{"formula": "Pt8Al", "sg": "I4/mmm, tetragonal", "xc": "r2SCAN meta-GGA", "CIELAB lightness L*": 86, "CIELAB a*": -1, "b* value": 5, "CIELAB chroma C*": 5}
{"formula": "Rh6Sn4B", "sg": "P63/mmc, hexagonal", "xc": "r2SCAN meta-GGA", "CIELAB lightness L*": 82, "CIELAB a*": -3, "b* value": 8, "CIELAB chroma C*": 9}
{"formula": "AgGa6Al2", "sg": "P-6m2", "xc": "r2SCAN meta-GGA", "CIELAB lightness L*": 97, "CIELAB a*": 0.00, "b* value": 0.00, "CIELAB chroma C*": 0.00}
{"formula": "Sr2Pt4ZnAl3", "sg": "P-4m2, tetragonal", "xc": "r2SCAN meta-GGA", "CIELAB lightness L*": 85, "CIELAB a*": -4, "b* value": 10, "CIELAB chroma C*": 11}
{"formula": "Rh4PdGa3", "sg": "P4/mmm, tetragonal", "xc": "r2SCAN meta-GGA", "CIELAB lightness L*": 79, "CIELAB a*": 0.00, "b* value": 2, "CIELAB chroma C*": 2}
{"formula": "Pd6AuGe", "sg": "P4/mmm", "xc": "r2SCAN meta-GGA", "CIELAB lightness L*": 81, "CIELAB a*": 1, "b* value": 3, "CIELAB chroma C*": 3}
{"formula": "La2Rh2H5", "sg": "Imma, orthorhombic", "xc": "r2SCAN meta-GGA", "CIELAB lightness L*": 62, "CIELAB a*": 4, "b* value": 0.00, "CIELAB chroma C*": 4}
{"formula": "LaAgInGa2", "sg": "I-4m2, tetragonal", "xc": "r2SCAN meta-GGA", "CIELAB lightness L*": 79, "CIELAB a*": 0.00, "b* value": -1, "CIELAB chroma C*": 1}